{"formula": "(011) Cl₄Na₂Sr surface", "sg": "No. 63", "xc": "r2SCAN", "surface energy [J/m²]": 0.21}
{"formula": "(11-22) Ba₃Ca₃N₂Sb₂ surface", "sg": "No. 194", "xc": "r²SCAN+rVV10", "surface energy [J/m²]": 0.84}